Simulation summary

HSE predicts that a neutral missing scandium atom (VSc) in ScFeZn4 in F-43m (relative to the pure elements, supercell of 24 atoms) (remark: doubtful: it includes the strain energy of another functional's geometry) has an energy of formation of 0.7 eV.
GGA-PBEsol predicts that a neutral missing yttrium atom (VY) (14-fold site) in Y5AgCu2 in I4/mcm (relative to the pure elements, supercell of 32 atoms) has an energy of formation of 1.2 eV.
HSE predicts that a neutral Sr vacancy (site 1 of 3) in Sr5Tl3 in Fmmm (32-atom cell, Tl-rich) (remark: doubtful: it includes the strain energy of another functional's geometry) has an energy of formation of 0.7 eV.
r²SCAN gives neutral antisite gallium on the nickel sublattice (GaNi) in AgNi2GaF8 in Cmmm (relative to the pure elements, supercell of 24 atoms) an energy of formation of -0.1 eV.
LDA predicts that a neutral missing titanium atom (VTi) (site 2 of 2) in ZrTi2SnS8 in P3m1 (relative to the pure elements, supercell of 36 atoms) (remark: doubtful: it includes the strain energy of another functional's geometry) has an energy of formation of 4.9 eV.
r2SCAN+D3(BJ) gives a neutral missing zirconium atom (VZr) (site 3 of 3) in Zr10Ga6N in P-31m (relative to the pure elements, supercell of 34 atoms) an energy of formation of 4.0 eV.
MS-B86bl gives neutral antisite molybdenum on the tin sublattice (MoSn) in MoSn2 in I4/mcm (24-atom host supercell, Mo-rich regime) (remark: doubtful: it includes the strain energy of another functional's geometry) an energy of formation of 2.2 eV.
r2SCAN+SOC gives a neutral nitrogen interstitial (N_i) in TiPt6Ga in P4/mmm (relative to the pure elements, supercell of 32 atoms) an energy of formation of 2.6 eV.
GGA-PBEsol predicts that neutral antisite ruthenium on the cobalt sublattice (RuCo) (next to 9 Co and 3 Ni) in RuCo2Ni in P3m1 (relative to the pure elements, supercell of 36 atoms) has an energy of formation of 0.3 eV.
r²SCAN gives neutral antisite barium on the silver sublattice (BaAg) (site 2 of 3) in Ba2Ag4Sn3Bi in P-4m2 (relative to the pure elements, supercell of 30 atoms) (remark: doubtful) an energy of formation of 0.9 eV.
GGA-PBEsol gives a neutral Li interstitial in LaZr2NbO8 in I-4 (24-atom cell, from the pure elements) an energy of formation of 0.3 eV.
r²SCAN predicts that a neutral N vacancy in Ti3TaN in Pm-3m (40-atom cell, from the pure elements) has an energy of formation of 4.5 eV.